{"compound": "KMgHF2", "space_group": "Pmma, No. 51", "method": "HSE", "computed least direct gap [eV]": 6.16}
{"compound": "YTa3S6", "space_group": "P6322", "method": "HSE", "computed least direct gap [eV]": 1.48}